crystal  space group  functional  electronic DOS in a window of about ±0.4 eV centered on the Fermi energy [states/eV per atom]
Nb8Al  Fmmm  r2SCAN  1.004